## otherwise H-terminated Si(111), reaction SiCl4(g) → SiCl3* + Cl* (dissociative adsorption) at two neighbouring top atoms (bare Si and bare Si), 1.15 nm² surface cell
rev-vdW-DF2//r²SCAN+rVV10 results
remark: not checked against measurements
adsorption energy before reaction, E(adsorbed) − E(separated): -0.37 eV
reaction energy with the separated reactants as the zero of energy, to the product: -2.68 eV

## a-SiO₂ with 4.1 OH/nm², etch step (*O)2SiF2 + HF(g) → (*O)SiF3 + *OH (HF breaking the Si-O back bond, with a neighbouring group of the surface as the proton's relay), initial Si site coordination: 2 F at 1.58/1.58 Å + 2 O at 1.59/1.61 Å, A_cell = 1.45 nm²
rev-vdW-DF2//r²SCAN+rVV10 results
remark: not checked against measurements; one patch of a glass that a learned potential made; one site of one small amorphous model; the surface is metastable, as it has a lower form
E_ads of the reactant prior to reaction (more negative = stronger binding): -0.58 eV